DFT results

HSE06 hybrid DFT predicts that orthorhombic MnScSi (Pnma) has a density of states within about 0.4 eV of the Fermi level of 0.514 states/eV per atom and a largest spin moment on one atom of 3.611 μB.

r²SCAN0 gives monoclinic C₂F₆Se (P2₁/m) (at p = 4.5 GPa) a calculated smallest direct gap of 5.385 eV.

PET-OMat-S (machine-learned potential) predicts that tetragonal Ag₄Ni₅ (I4/mmm) (remark: without LO-TO splitting) has a highest zone-center phonon frequency of 232 cm⁻¹.

DFT (PBEsol) predicts that trigonal Ga₂Mn₂Si (P3̄m1) ((0001) in-plane biaxial strain of -1%) has a net magnetic moment of 0.7 μB per atom.

PET-OMAD-S (machine-learned potential) gives tetragonal AgAlMg₂Te₄ (I4̄2m) a formation energy of -0.5 eV per atom.

DFT-LDA predicts that cubic F₆K₂LiRh (Fm3̄m) has a volume of 12 Å³ per atom.

vdW-DF-cx predicts that trigonal NbSeTe₃W (P3m1) (shear strain of +2.25% between the [11̄00] and [112̄0] directions) has a density of states within about 0.4 eV of the Fermi level of 0.502 states/eV per atom.

rev-vdW-DF2 predicts that TiPtSi (P63mc) (remark: doubtful: it includes the strain energy of another functional's geometry) has an energy relative to the Pnma structure of 77.33 meV/atom.

AM05 predicts that tetragonal Ga₄Mn₃PdY₂ (P4̄m2) has a net magnetic moment of 1.0 μB per atom.

HSE06 hybrid DFT gives tetragonal NbTe₄ (P4/mcc) a calculated band gap of 0.0 eV. When it is measured, the band gap is 0 eV (metallic, no gap).

PET-OMat-S (machine-learned potential) predicts that trigonal Ni₂PtRu₇ (P3m1) has an elastic constant C44 of 99.14 GPa, a Poisson's ratio (Hill average) of 0.298, a longitudinal speed of sound in a polycrystal of 5.846 km/s, a transverse speed of sound in a polycrystal of 3.136 km/s and an elastic Debye temperature of 438.1 K.

LMBJ predicts that monoclinic As₂O₂S (C2) ((001) in-plane biaxial strain of +3%) has a mean electron effective mass of 1.08 electron masses.

r2SCAN meta-GGA predicts that Pb3Au2Zn2P4 (P-3m1) has a density of 8.798 g/cm³, a mean distance to the nearest neighbour of 2.633 Å, a lattice constant a of 4.148 Å, a lattice constant c of 16.09 Å and a mean distance from the Au site to its 3 nearest neighbours of 2.408 Å.

MS-B86bl gives tetragonal Ir₃Pd₂ (I4/mmm) a calculated band gap of 0.0 eV.

DFT (PBEsol) predicts that tetragonal BCaNPd (P4/nmm) ((110) in-plane biaxial strain of +2%) has a mean in-plane stress, positive in tension of 5.706 GPa.

DFT (PBEsol) predicts that orthorhombic MgPd₂Zr (Cmmm) (ε_biax = +4.5% in the (100) plane, all other strains zero) has a density of states within about 0.2 eV of the Fermi level of 0.667 states/eV per atom, an energy relative to the unstrained cell of 43.07 meV/atom and a mean in-plane stress, positive in tension of 8.286 GPa.

DFT (PBEsol) gives orthorhombic AlPd₃ (Cmmm) a volume of 14 Å³ per atom.

DFT (PBEsol) gives cubic PtTi (P2₁3) a calculated band gap of 0.0 eV.

AM05 predicts that Pu4As3P (Pm-3m) (+1.5% biaxial strain in the (001) plane, other dimensions held) has a net magnetic moment of 2.5 μB per atom.

MACE-MPA-0 (machine-learned potential) predicts that monoclinic ordered MgS₀.₄Se₀.₂Te₀.₄ (C2/m) has a bulk modulus of 52 GPa.

N12 predicts that BaCu2BiSb (Pmmn) has a calculated band gap of 0.0 eV.

PBEsol+D3(BJ) predicts that tetragonal ordered Ba₁.₅Ca₀.₅Ag₂SeTeF₂ (I4mm) ((001) in-plane biaxial strain of +1.6%) has a calculated band gap of 1.1 eV.

HSE06+D3(BJ) gives monoclinic PtS₆V₂ (C2/m) (+2% uniaxial deformation along [010], cell otherwise fixed) a density of states within about 0.2 eV of the Fermi level of 0.145 states/eV per atom.

SCAN0 predicts that wurtzite-kesterite Ag₂S₄SiZn (uniaxial [010] strain of +3%) has a calculated band gap of 3.8 eV. Experimentally, unstrained Ag2S4SiZn (monoclinic, Pc) has a band gap of 3.28 eV (direct).

r2SCAN meta-GGA predicts that monoclinic As₈Mo₃Ti (Pm) has a density of states within about 0.4 eV of the Fermi level of 0.404 states/eV per atom.

MACE-MPA-0 (machine-learned potential) gives tetragonal FePd₅Sb (P4/mmm) (uniaxial [110] strain of -0.75%) a volume of 17 Å³ per atom.

r2SCAN meta-GGA predicts that trigonal CHf₆N₂ (P3̄1m) ((101̄0) in-plane biaxial strain of -0.5%) has a lattice constant c of 5.185 Å, a density of 13.09 g/cm³, a mean distance to the nearest neighbour of 2.251 Å, a shortest distance from C to its first shell of neighbours of 2.257 Å, a longest distance from C to its first shell of neighbours of 2.269 Å and a strain normal to the (10-10) plane of 0.232 %.

r2SCAN meta-GGA predicts that orthorhombic Ir₃Ru₄ (Imm2) has a density of states within about 0.2 eV of the Fermi level of 0.881 states/eV per atom.

MACE-MPA-0 (machine-learned potential) predicts that PtCo3Al4 (P4/mmm) has a formation energy of -0.7 eV per atom.

HSE06 hybrid DFT gives MgPb3Sn2S6 (P3m1) a formation energy of -0.6 eV per atom.

PBEsol+U gives orthorhombic HfO₃Pb (Amm2) a mean electron effective mass of 0.33 electron masses.

PBEsol+DMFT predicts that Mn2Rh3P (P-3m1) has a largest lasting moment of a d shell in the paramagnet of 3.833 μB and a largest instantaneous moment of a d shell of 3.946 μB.